| Formula | System | Method | Remark | ΔE_mix vs. isostructural 2D Mo2SeS3 and 2D Mo2Te3Se [meV per atom] |
|---|---|---|---|---|
| Mo2Te2SeS | 2D sheet | sX-LDA | doubtful: it includes the strain energy of another functional's geometry | -0.698 |